Simulation summary

Rb2BiIO6 (space group Fm-3m); PBE0 (remark: doubtful: the k-points may have missed a band edge, or a crossing of bands); calculated band gap: 3.48 eV
Zr2Al (space group I4/mcm); r²SCAN+SOC; calculated band gap: 0.00 eV; vs measured: Zr2Al (phase not stated): band gap 0 eV (metallic, no gap)
Rb2AuCuSe2 (space group C2/m); PBEsol; calculated band gap: 1.29 eV
H2AlBr5 (space group P1); HSE06+D3(BJ); calculated band gap: 5.54 eV